Relaxed structures from a DFT study of Rh on Si's site at the 90° Shockley partial in Si (Fd-3m)

They can include metastable forms and reference structures, such as a clean host or a free molecule. Learned potentials proposed many of the starting structures, and made any amorphous part.

The defect in the dipole's cell (RhSi575, net moment 1 μB), relaxed in r2SCAN:
576
Lattice="18.8433 -18.9121 -0.0004 21.0148 18.9121 -0.0003 0 0 15.3992" pbc="T T T"
Si 23.085 -12.991 0.046
Si 18.677 -12.2 0.044
Si 25.257 -12.157 0.035
Si 11.925 -9.871 0.037
Si 18.641 -9.84 -0.002
Si 14.166 -9.06 0.003
Si 9.705 -5.794 0.049
Si 30.734 5.656 0.038
Si 28.494 9.846 0.033
Si 15.168 12.173 0.036
Si 21.753 12.212 0.041
Si 17.341 13.007 0.044
Si 21.012 -16.152 0.108
Si 16.573 -15.345 0.101
Si 16.462 -12.986 0.054
Si 7.475 -6.664 0.054
Si 9.695 -3.376 0.07
Si 31.776 -2.881 0.136
Si 5.068 -2.751 0.113
Si 35.38 2.764 0.125
Si 8.648 2.897 0.129
Si 4.344 3.568 0.105
Si 32.943 6.627 0.06
Si 23.968 12.998 0.051
Si 17.242 15.362 0.105
Si 23.871 15.358 0.098
Si 19.421 16.163 0.108
Si 37.952 -0.392 0.201
Si 2.483 0.402 0.201
Rh 30.664 3.315 0.158
Si 4.74 -0.395 0.266
Si 35.699 0.408 0.272
Si 31.333 -0.606 0.549
Si 9.09 0.618 0.534
Si 29.055 -0.601 1.408
Si 11.36 0.628 1.422
Si 15.742 -0.397 1.686
Si 22.412 -0.385 1.745
Si 18.004 0.396 1.746
Si 24.675 0.406 1.68
Si 26.37 -5.92 1.837
Si 26.43 -3.581 1.794
Si 13.147 -3.477 1.822
Si 19.9 -3.54 1.821
Si 28.642 -2.886 1.775
Si 15.448 -2.743 1.815
Si 22.136 -2.734 1.808
Si 18.282 2.745 1.809
Si 24.967 2.75 1.805
Si 11.776 2.91 1.782
Si 27.274 3.486 1.794
Si 13.989 3.598 1.798
Si 20.517 3.552 1.82
Si 14.052 5.937 1.838
Si 15.3 -9.835 1.933
Si 21.949 -9.843 1.916
Si 28.521 -9.795 1.861
Si 17.53 -9.052 1.918
Si 24.144 -9.035 1.904
Si 30.738 -6.783 1.856
Si 17.561 -6.69 1.874
Si 24.165 -6.691 1.861
Si 13.083 -5.859 1.879
Si 19.793 -5.898 1.863
Si 20.628 5.911 1.861
Si 27.335 5.858 1.871
Si 29.607 6.581 1.939
Si 16.258 6.706 1.861
Si 22.861 6.701 1.87
Si 9.686 6.8 1.857
Si 29.617 9.005 1.946
Si 16.28 9.051 1.904
Si 22.896 9.064 1.915
Si 11.904 9.813 1.861
Si 25.129 9.846 1.928
Si 18.476 9.857 1.915
Si 17.705 -16.141 2.037
Si 19.901 -15.348 2.026
Si 13.107 -13.014 1.992
Si 19.79 -12.993 1.975
Si 15.33 -12.203 1.974
Si 21.987 -12.197 1.965
Si 10.815 -9.038 1.959
Si 10.826 -6.629 1.961
Si 32.918 -5.979 1.968
Si 6.319 -5.892 1.984
Si 32.86 -3.648 2.044
Si 6.245 -3.518 2.025
Si 34.989 -2.755 2.041
Si 8.466 -2.652 2.031
Si 32.048 2.706 1.988
Si 5.44 2.767 2.041
Si 7.568 3.661 2.041
Si 7.508 5.993 1.967
Si 18.44 12.212 1.963
Si 25.105 12.217 1.969
Si 20.639 13.004 1.973
Si 20.535 15.359 2.025
Si 22.732 16.152 2.031
Si 1.413 -0.4 2.12
Si 39.021 0.41 2.121
Si 34.253 3.535 2.06
Si 34.63 -0.407 2.217
Si 5.806 0.42 2.214
Si 8.087 -0.313 2.393
Si 32.36 0.353 2.388
Si 12.373 -0.306 3.416
Si 28.05 0.322 3.406
Si 25.755 -0.391 3.58
Si 14.666 0.406 3.586
Si 29.65 -3.735 3.725
Si 16.551 -3.539 3.746
Si 23.204 -3.526 3.737
Si 18.813 -2.75 3.742
Si 25.426 -2.734 3.712
Si 12.024 -2.649 3.739
Si 19.081 -0.398 3.677
Si 21.337 0.41 3.676
Si 14.995 2.75 3.714
Si 28.406 2.664 3.712
Si 21.606 2.761 3.739
Si 17.217 3.541 3.738
Si 23.869 3.549 3.739
Si 10.772 3.758 3.732
Si 18.642 -9.839 3.849
Si 25.228 -9.822 3.834
Si 20.856 -9.046 3.836
Si 27.424 -9.045 3.788
Si 14.199 -6.668 3.809
Si 20.886 -6.687 3.793
Si 27.427 -6.724 3.766
Si 29.645 -6.042 3.767
Si 16.453 -5.901 3.794
Si 23.101 -5.883 3.781
Si 17.322 5.898 3.781
Si 23.97 5.911 3.788
Si 10.779 6.064 3.77
Si 12.998 6.742 3.768
Si 19.536 6.702 3.791
Si 26.226 6.674 3.802
Si 13.001 9.063 3.788
Si 19.569 9.061 3.835
Si 26.255 9.054 3.847
Si 15.198 9.838 3.835
Si 21.785 9.852 3.846
Si 16.464 -12.986 3.907
Si 23.085 -12.991 3.896
Si 18.678 -12.199 3.895
Si 25.257 -12.156 3.885
Si 11.932 -9.852 3.886
Si 14.171 -9.048 3.852
Si 7.478 -6.669 3.899
Si 9.705 -5.794 3.897
Si 9.695 -3.376 3.919
Si 30.742 3.386 3.878
Si 30.723 5.792 3.895
Si 32.954 6.663 3.905
Si 28.5 9.838 3.875
Si 15.168 12.172 3.887
Si 21.753 12.212 3.892
Si 17.341 13.005 3.896
Si 23.969 12.997 3.9
Si 23.871 15.357 3.948
Si 21.012 -16.152 3.961
Si 16.586 -15.344 3.963
Si 31.776 -2.874 3.975
Si 5.068 -2.751 3.963
Si 35.4 2.757 3.994
Si 8.647 2.896 3.978
Si 4.344 3.568 3.956
Si 17.243 15.357 3.957
Si 19.421 16.161 3.959
Si 4.74 -0.395 4.116
Si 37.952 -0.394 4.053
Si 2.484 0.402 4.052
Si 35.696 0.401 4.124
Si 31.34 -0.592 4.377
Si 9.089 0.618 4.384
Si 29.066 -0.608 5.263
Si 11.359 0.628 5.271
Si 15.742 -0.395 5.535
Si 24.678 0.408 5.53
Si 26.435 -3.58 5.645
Si 28.65 -2.891 5.627
Si 22.415 -0.383 5.594
Si 18.004 0.396 5.596
Si 11.775 2.91 5.631
Si 13.988 3.598 5.646
Si 28.521 -9.795 5.711
Si 30.737 -6.781 5.705
Si 17.561 -6.69 5.724
Si 24.167 -6.69 5.71
Si 13.085 -5.855 5.729
Si 19.793 -5.898 5.713
Si 26.372 -5.919 5.687
Si 13.148 -3.475 5.672
Si 19.901 -3.539 5.671
Si 15.448 -2.741 5.665
Si 22.137 -2.732 5.658
Si 18.283 2.746 5.658
Si 24.978 2.753 5.655
Si 27.283 3.484 5.653
Si 20.519 3.552 5.668
Si 14.052 5.937 5.688
Si 20.629 5.912 5.71
Si 27.34 5.863 5.722
Si 16.257 6.707 5.711
Si 22.863 6.701 5.719
Si 9.687 6.8 5.707
Si 11.903 9.814 5.71
Si 13.095 -13.015 5.838
Si 19.791 -12.992 5.827
Si 15.322 -12.208 5.824
Si 21.988 -12.196 5.815
Si 15.297 -9.837 5.782
Si 21.95 -9.842 5.767
Si 17.528 -9.053 5.768
Si 10.815 -9.028 5.811
Si 24.145 -9.034 5.754
Si 10.828 -6.623 5.812
Si 32.914 -5.973 5.815
Si 6.32 -5.894 5.831
Si 7.509 5.993 5.817
Si 29.599 6.624 5.807
Si 29.612 9.028 5.809
Si 16.279 9.051 5.755
Si 22.898 9.064 5.764
Si 25.131 9.846 5.777
Si 18.476 9.857 5.765
Si 18.44 12.211 5.814
Si 25.106 12.217 5.819
Si 20.638 13.004 5.823
Si 17.71 -16.141 5.895
Si 19.904 -15.347 5.881
Si 32.854 -3.64 5.891
Si 6.246 -3.52 5.872
Si 34.986 -2.756 5.891
Si 8.466 -2.652 5.881
Si 31.968 2.661 5.875
Si 5.44 2.767 5.892
Si 34.188 3.526 5.882
Si 7.568 3.661 5.891
Si 20.534 15.36 5.876
Si 22.732 16.152 5.881
Si 1.413 -0.401 5.971
Si 39.02 0.41 5.973
Si 34.622 -0.41 6.068
Si 5.806 0.419 6.065
Si 8.087 -0.314 6.243
Si 32.343 0.328 6.245
Si 12.373 -0.305 7.266
Si 28.05 0.319 7.26
Si 25.754 -0.392 7.431
Si 14.666 0.406 7.435
Si 19.081 -0.398 7.526
Si 21.337 0.41 7.524
Si 27.424 -9.045 7.638
Si 20.886 -6.688 7.642
Si 27.427 -6.725 7.617
Si 29.645 -6.045 7.619
Si 16.452 -5.902 7.643
Si 23.101 -5.884 7.63
Si 29.651 -3.739 7.58
Si 16.551 -3.539 7.595
Si 23.204 -3.527 7.587
Si 18.813 -2.75 7.591
Si 25.427 -2.735 7.562
Si 12.024 -2.647 7.589
Si 28.399 2.66 7.579
Si 14.993 2.75 7.562
Si 21.608 2.762 7.587
Si 17.214 3.542 7.584
Si 23.871 3.549 7.586
Si 10.773 3.758 7.582
Si 17.322 5.898 7.63
Si 23.97 5.912 7.638
Si 10.779 6.064 7.62
Si 12.998 6.744 7.618
Si 19.536 6.703 7.639
Si 13 9.065 7.638
Si 23.086 -12.991 7.746
Si 18.673 -12.201 7.744
Si 25.258 -12.156 7.735
Si 11.931 -9.85 7.736
Si 18.64 -9.841 7.698
Si 25.228 -9.822 7.684
Si 14.17 -9.049 7.702
Si 20.855 -9.047 7.686
Si 14.198 -6.668 7.659
Si 9.706 -5.791 7.749
Si 30.719 5.796 7.747
Si 26.226 6.676 7.652
Si 19.569 9.062 7.684
Si 26.255 9.056 7.697
Si 15.196 9.842 7.684
Si 21.785 9.853 7.694
Si 28.495 9.855 7.732
Si 15.166 12.177 7.736
Si 21.753 12.213 7.741
Si 17.34 13.006 7.746
Si 23.969 12.998 7.75
Si 21.013 -16.153 7.813
Si 16.555 -15.348 7.805
Si 16.458 -12.988 7.755
Si 7.476 -6.659 7.753
Si 9.696 -3.374 7.769
Si 31.777 -2.878 7.832
Si 5.069 -2.754 7.813
Si 35.357 2.759 7.826
Si 8.648 2.896 7.828
Si 30.729 3.382 7.775
Si 4.345 3.568 7.808
Si 32.951 6.663 7.757
Si 17.24 15.357 7.807
Si 23.87 15.358 7.798
Si 19.417 16.164 7.808
Si 37.945 -0.392 7.903
Si 2.483 0.401 7.903
Si 4.741 -0.396 7.967
Si 35.686 0.404 7.972
Si 31.334 -0.599 8.238
Si 9.09 0.617 8.234
Si 29.061 -0.611 9.118
Si 11.36 0.628 9.122
Si 15.741 -0.396 9.384
Si 22.413 -0.384 9.443
Si 18.003 0.396 9.444
Si 24.675 0.407 9.38
Si 26.372 -5.92 9.537
Si 26.433 -3.581 9.496
Si 13.148 -3.475 9.522
Si 19.9 -3.54 9.52
Si 28.648 -2.893 9.479
Si 15.448 -2.742 9.514
Si 22.136 -2.733 9.508
Si 18.277 2.745 9.504
Si 24.969 2.752 9.506
Si 11.776 2.91 9.481
Si 27.272 3.484 9.512
Si 13.99 3.598 9.497
Si 20.51 3.553 9.51
Si 14.052 5.937 9.538
Si 15.295 -9.839 9.632
Si 21.949 -9.843 9.616
Si 28.521 -9.794 9.561
Si 17.527 -9.054 9.618
Si 24.144 -9.035 9.604
Si 30.738 -6.78 9.557
Si 17.56 -6.691 9.573
Si 24.166 -6.691 9.56
Si 13.084 -5.856 9.579
Si 19.793 -5.899 9.562
Si 20.627 5.912 9.559
Si 27.336 5.864 9.574
Si 16.257 6.707 9.56
Si 22.86 6.703 9.567
Si 9.687 6.801 9.557
Si 16.279 9.052 9.603
Si 22.896 9.066 9.614
Si 11.904 9.815 9.562
Si 25.129 9.848 9.626
Si 18.475 9.858 9.615
Si 17.693 -16.142 9.738
Si 19.892 -15.349 9.727
Si 13.091 -13.015 9.69
Si 19.789 -12.993 9.675
Si 15.319 -12.209 9.674
Si 21.986 -12.197 9.664
Si 10.815 -9.029 9.662
Si 10.827 -6.624 9.662
Si 32.915 -5.971 9.669
Si 6.32 -5.893 9.686
Si 32.854 -3.638 9.749
Si 6.246 -3.519 9.726
Si 34.986 -2.753 9.742
Si 8.466 -2.653 9.732
Si 5.443 2.767 9.741
Si 34.177 3.526 9.739
Si 7.57 3.661 9.741
Si 7.51 5.993 9.666
Si 29.594 6.628 9.658
Si 29.61 9.031 9.658
Si 18.439 12.213 9.665
Si 25.106 12.218 9.668
Si 20.637 13.005 9.673
Si 20.532 15.361 9.725
Si 22.73 16.152 9.731
Si 1.409 -0.399 9.821
Si 39.014 0.411 9.822
Si 31.955 2.665 9.765
Si 34.617 -0.407 9.921
Si 5.808 0.419 9.914
Si 8.088 -0.314 10.094
Si 32.337 0.328 10.104
Si 12.373 -0.306 11.117
Si 28.044 0.319 11.112
Si 25.75 -0.393 11.281
Si 14.667 0.405 11.285
Si 29.655 -3.731 11.433
Si 16.55 -3.54 11.445
Si 23.202 -3.528 11.436
Si 18.811 -2.751 11.44
Si 25.424 -2.736 11.412
Si 12.024 -2.649 11.439
Si 19.078 -0.4 11.375
Si 21.333 0.409 11.373
Si 14.995 2.75 11.413
Si 28.385 2.662 11.437
Si 21.59 2.761 11.43
Si 17.217 3.541 11.436
Si 23.843 3.552 11.423
Si 10.774 3.758 11.432
Si 18.64 -9.842 11.548
Si 25.229 -9.821 11.533
Si 20.854 -9.047 11.536
Si 27.425 -9.043 11.488
Si 14.197 -6.669 11.508
Si 20.885 -6.689 11.492
Si 27.429 -6.721 11.467
Si 29.648 -6.039 11.471
Si 16.452 -5.903 11.493
Si 23.099 -5.884 11.48
Si 17.322 5.898 11.479
Si 23.964 5.913 11.487
Si 10.78 6.064 11.47
Si 12.998 6.743 11.468
Si 19.536 6.702 11.489
Si 26.22 6.68 11.5
Si 13.001 9.064 11.488
Si 19.569 9.061 11.534
Si 26.252 9.058 11.547
Si 15.198 9.839 11.534
Si 21.784 9.853 11.544
Si 16.458 -12.989 11.604
Si 23.086 -12.99 11.595
Si 18.674 -12.202 11.593
Si 25.258 -12.155 11.585
Si 11.93 -9.854 11.587
Si 14.169 -9.05 11.553
Si 7.476 -6.666 11.607
Si 9.705 -5.795 11.6
Si 9.695 -3.377 11.62
Si 30.713 5.798 11.598
Si 32.948 6.66 11.61
Si 28.496 9.843 11.588
Si 15.168 12.174 11.586
Si 21.752 12.213 11.591
Si 17.339 13.009 11.597
Si 23.968 12.998 11.6
Si 23.87 15.358 11.647
Si 21.012 -16.152 11.657
Si 16.552 -15.348 11.657
Si 31.779 -2.863 11.689
Si 5.068 -2.751 11.662
Si 35.351 2.759 11.678
Si 8.649 2.897 11.678
Si 30.712 3.395 11.669
Si 4.344 3.568 11.654
Si 17.237 15.363 11.66
Si 19.416 16.165 11.66
Si 4.74 -0.395 11.815
Si 37.942 -0.391 11.755
Si 2.484 0.403 11.75
Si 35.682 0.406 11.824
Si 31.334 -0.578 12.105
Si 9.091 0.618 12.084
Si 29.055 -0.606 12.974
Si 11.36 0.628 12.972
Si 15.742 -0.397 13.235
Si 24.666 0.403 13.228
Si 26.432 -3.581 13.346
Si 28.645 -2.891 13.331
Si 22.407 -0.388 13.293
Si 18.004 0.395 13.295
Si 24.924 2.75 13.34
Si 11.776 2.91 13.331
Si 27.205 3.486 13.333
Si 13.99 3.598 13.347
Si 28.521 -9.795 13.41
Si 30.738 -6.782 13.407
Si 17.559 -6.692 13.423
Si 24.165 -6.691 13.41
Si 13.083 -5.86 13.43
Si 19.792 -5.9 13.412
Si 26.371 -5.92 13.387
Si 13.147 -3.478 13.372
Si 19.897 -3.541 13.37
Si 15.447 -2.743 13.364
Si 22.133 -2.736 13.357
Si 18.281 2.745 13.358
Si 20.516 3.552 13.367
Si 14.053 5.937 13.388
Si 20.627 5.911 13.41
Si 27.326 5.86 13.419
Si 16.258 6.706 13.41
Si 22.86 6.702 13.419
Si 9.687 6.8 13.407
Si 11.904 9.814 13.411
Si 13.098 -13.018 13.541
Si 19.79 -12.992 13.524
Si 15.324 -12.208 13.522
Si 21.987 -12.197 13.513
Si 15.296 -9.839 13.481
Si 21.949 -9.843 13.465
Si 17.528 -9.054 13.468
Si 10.812 -9.04 13.514
Si 24.144 -9.035 13.453
Si 10.826 -6.631 13.513
Si 32.916 -5.975 13.517
Si 6.319 -5.892 13.534
Si 7.509 5.993 13.516
Si 29.597 6.588 13.526
Si 29.611 9.009 13.519
Si 16.28 9.051 13.453
Si 22.896 9.065 13.464
Si 25.128 9.847 13.477
Si 18.476 9.857 13.465
Si 18.44 12.212 13.513
Si 25.105 12.218 13.519
Si 20.638 13.005 13.522
Si 17.703 -16.141 13.582
Si 19.899 -15.348 13.574
Si 32.855 -3.643 13.597
Si 6.245 -3.518 13.574
Si 8.466 -2.652 13.581
Si 34.98 -2.743 13.595
Si 5.441 2.767 13.59
Si 34.174 3.525 13.6
Si 7.569 3.661 13.59
Si 20.534 15.36 13.574
Si 22.732 16.152 13.58
Si 1.413 -0.4 13.669
Si 39.02 0.411 13.669
Si 31.915 2.732 13.71
Si 34.607 -0.389 13.778
Si 5.807 0.42 13.764
Si 8.087 -0.313 13.943
Si 32.319 0.363 13.98
Si 12.373 -0.306 14.966
Si 28.038 0.342 14.953
Si 25.748 -0.392 15.129
Si 14.667 0.405 15.135
Si 19.079 -0.4 15.227
Si 21.335 0.409 15.226
Si 28.362 2.704 15.214
Si 27.423 -9.046 15.337
Si 20.885 -6.688 15.342
Si 27.426 -6.725 15.317
Si 29.644 -6.045 15.319
Si 16.45 -5.906 15.343
Si 23.099 -5.884 15.33
Si 29.65 -3.74 15.282
Si 16.549 -3.541 15.295
Si 23.2 -3.528 15.286
Si 18.811 -2.751 15.291
Si 25.421 -2.736 15.261
Si 12.024 -2.649 15.289
Si 14.996 2.75 15.264
Si 21.6 2.761 15.29
Si 17.217 3.541 15.287
Si 23.86 3.55 15.289
Si 10.773 3.758 15.282
Si 17.322 5.898 15.33
Si 23.966 5.912 15.339
Si 10.78 6.064 15.32
Si 12.998 6.743 15.317
Si 19.536 6.702 15.34
Si 13.001 9.064 15.338
Si 25.227 -9.822 15.383
Si 20.856 -9.047 15.385
Si 14.195 -6.675 15.359
Si 26.222 6.675 15.352
Si 19.569 9.06 15.384
Si 26.252 9.054 15.397
Si 15.198 9.839 15.383
Si 21.785 9.852 15.395
